First-principles data

ordered W0.25Mo0.75N (No. 156), -0.8% biaxial strain in the (0001) plane; LDA; out-of-plane strain normal to (0001): 0.468 %
Sn4SiGe3 (P3m1), -1.5% biaxial strain in the (0001) plane; GGA-PBEsol; out-of-plane strain normal to (0001): 0.924 %
β-Si3N4 (P63/m), +2% biaxial strain in the (0001) plane; GGA-PBEsol; out-of-plane strain normal to (0001): -0.753 %
Ni7Si4 (P-6m2), +1% biaxial strain in the (0001) plane; GGA-PBEsol; out-of-plane strain normal to (0001): -0.580 %
Hf1 S6 Sn1 Zr1 (No. 156), +1.5% biaxial strain in the (0001) plane; PBE+D3(BJ); out-of-plane strain normal to (0001): -0.780 %
Rh3Co7 (P3m1), +1% biaxial strain in the (0001) plane; GGA-PBEsol; out-of-plane strain normal to (0001): -0.612 %
La1 O12 Sb5 (No. 166), +0.5% biaxial strain in the (0001) plane; GGA-PBEsol; out-of-plane strain normal to (0001): -0.330 %
Hf1 N3 V1 Zr1 (No. 156), -0.8% biaxial strain in the (0001) plane; r²SCAN (remark: doubtful); out-of-plane strain normal to (0001): 0.747 %
YSc2N3 (P-3m1), -2.4% biaxial strain in the (0001) plane; GGA-PBE; out-of-plane strain normal to (0001): 1.072 %
Al1 Cr2 Nb1 Se6 (No. 146), +0.75% biaxial strain in the (0001) plane; GGA-PBEsol; out-of-plane strain normal to (0001): -0.788 %
ordered Na0.5Li0.5NbO3 (No. 146), -2% biaxial strain in the (0001) plane; GGA-PBEsol; out-of-plane strain normal to (0001): 1.332 %
Sb1 Sc1 Se2 Te1 (No. 160), +1.6% biaxial strain in the (0001) plane; PBE+D3(BJ); out-of-plane strain normal to (0001): -1.086 %